* AsPt4Te2 in R3m, No. 160: r²SCAN+D4 shear modulus 20 GPa, Young's modulus (Y) 55 GPa